First-principles data

When SrRh2As2 (I4/mmm) is calculated with DFT-PBEsol, the phonon contribution to the basal-plane electrical resistivity at room temperature is 46.67 μΩ cm, the c-axis ρe-ph at room temperature is 38.05 μΩ cm, the total EPC strength λ is 0.597 and the mean free path le of conduction electrons at room temperature is 3.709 nm.
When NbS (P-6m2) is calculated with DFT (r2SCAN), the phonon contribution to the basal-plane electrical resistivity at room temperature is 23.60 μΩ cm, the c-axis ρe-ph at room temperature is 13.05 μΩ cm, the total EPC strength λ is 0.604 and the mean free path le of conduction electrons at room temperature is 4.601 nm.
When SrRh2SiAs (I4mm) is calculated with DFT (r2SCAN), the phonon contribution to the basal-plane electrical resistivity at room temperature is 54.16 μΩ cm, the c-axis ρe-ph at room temperature is 42.35 μΩ cm, the total EPC strength λ is 0.483 and the mean free path le of conduction electrons at room temperature is 4.230 nm.
When HfTaMo2 (P4/mmm) is calculated with DFT (r2SCAN), the phonon contribution to the basal-plane electrical resistivity at room temperature is 15.61 μΩ cm, the c-axis ρe-ph at room temperature is 16.69 μΩ cm, the total EPC strength λ is 0.863 and the mean free path le of conduction electrons at room temperature is 4.066 nm.